{"formula": "h-boron nitride", "case": "point defect Nb_B", "xc": "HSE06 hybrid DFT", "highest stable charge q [e]": 2, "lowest thermodynamically stable charge state [e]": -2}
{"formula": "gas-phase reaction BF3 + H2O → BF2(OH) + HF", "xc": "ωB97M(2)//PBE0-D3(BJ)", "ΔH_298K for the reaction [kJ/mol]": 9.1}